DFT results

formula & symmetry & case & theory & result \\
\hline
BaMg$_2$AgZn & I4mm & - & DFT (r2SCAN) & N(E) within ~0.2 eV of E$_F$ 0.685 states/eV per atom; orientationally averaged unscreened plasma frequency 4.959 eV; Drude plasma frequency for light polarized in the basal plane 5.118 eV; ħω_p,c 4.624 eV; ρ × λ (directional average) 13.39 10⁻¹⁶ Ω m²; (ρλ)_ab 12.35 10⁻¹⁶ Ω m² \\
Hf$_3$Sn & Pm$\bar{3}$m & keeping the Ti$_3$Sn lattice & r2SCAN-L & N(E) within ~0.2 eV of E$_F$ 0.880 states/eV per atom; average Fermi velocity 3.677 10⁵ m/s \\
Mo3Nb & Cmcm & on the lattice of Ta3Nb & WC & N(E) within ~0.2 eV of E$_F$ 0.528 states/eV per atom \\
AgBrCl & P21/m & +2% uniaxial strain along [010], other dimensions held & HSE06+D3(BJ) & N(E) within ~0.2 eV of E$_F$ 0.570 states/eV per atom; strain energy 2.040 meV per atom; tension-positive uniaxial stress 1.238 GPa \\
HfPt$_5$Al$_4$ & P4/mmm & - & DFT (r2SCAN) & N(E) within ~0.2 eV of E$_F$ 0.400 states/eV per atom \\
TiWVC$_3$ & P3m1 & biaxial ε$_∥$ = -1%, (10$\bar{1}$0) plane & OFR2 & N(E) within ~0.2 eV of E$_F$ 0.473 states/eV per atom \\
Pt$_2$AgCu$_5$ & I4/mmm & - & hybrid DFT (HSE06) & N(E) within ~0.2 eV of E$_F$ 0.232 states/eV per atom \\
Co$_2$IrSi$_3$ & P4/mmm & - & BLYP & N(E) within ~0.2 eV of E$_F$ 0.672 states/eV per atom \\